Q: What does DFT-r2SCAN give for the point defect H_i in AlGaO4Zn [No. 74]?
A: The single-atom hydrogen binding energy in the host is -2.79 eV, the volume occupied by a single inserted H atom is 2.8 Å³ and the M_tot(host cell + one H atom) − M_tot(host cell) is 1 μB.

Task: estimate the DFT-r2SCAN result for the O6PtZn4 (101) surface [No. 71].
Answer: surface energy σ 1.4 J/m^2